DFT results

Formula & Space group & Method & Debye temperature from elastic constants [K] & experiment \\
\hline
InGa$_3$P$_2$Sb$_2$ & P$\bar{4}$m2, #115 & r2SCAN & 303.2 & - \\
InAl6Sb3As4 & C2/m & PBEsol & 281.6 & - \\
Si3GeSn2 & P3m1 & PBEsol & 346.0 & - \\
Sc$_5$InN$_6$ & P$\bar{3}$m1, #164 & r2SCAN & 784.6 & - \\
Ti$_3$MoC$_2$N$_2$ & Cmmm, #65 & PBEsol & 897.1 & - \\
PbZn$_3$Se$_2$Te$_2$ & Pm, #6 & PBEsol & 170.4 & - \\
NbVN$_2$ & P3m1, #156 & PBEsol & 383.4 & - \\
In$_2$SeBr$_6$ & I4/m, #87 & LDA & 129.4 & - \\
GdSeF & P4/nmm, #129 & PBEsol & 322.6 & - \\
BaSrCa$_2$O$_2$Te$_2$ & P3m1, #156 & PBEsol & 211.0 & - \\
Ca2Au2AsP & C2/m & r2SCAN & 264.7 & - \\
RbCdP & P6$_3$/mmc, #194 & GAM & 219.0 & - \\
V$_4$WOs & Cmmm, #65 & PBEsol & 451.1 & - \\
V$_2$Ga$_3$ & C2/m, #12 & HSE06 & 466.5 & - \\
InGa4P3As2 & Imm2 & PET-OMAD-S (machine-learned potential) & 326.5 & - \\
SnMoTe$_4$ & Cm, #8 & rVV10 & 147.7 & - \\
BaTa$_2$O$_6$ (barium metatantalate) & P$\bar{3}$1m, #162 & r2SCAN & 317.3 & - \\
BaCa4O5 & C2/m & PBEsol & 508.6 & - \\
CdHgZn$_4$S$_6$ & P3m1, #156 & PBEsol & 273.2 & - \\
Na2MgSnBr6 & R3 & PBEsol & 169.1 & - \\
NaBC & P$\bar{6}$m2, #187 & PBEsol & 996.8 & - \\
RbLiMgO$_2$ & C2/m, #12 & PBEsol & 363.1 & - \\
PtAg & P$\bar{6}$m2, #187 & PBEsol & 271.3 & - \\
CuInS$_2$ (copper indium sulfide) & R3m, #160 & PBEsol & 263.4 & CuInS2 (chalcopyrite, I-42d): Debye temperature = 264 K \\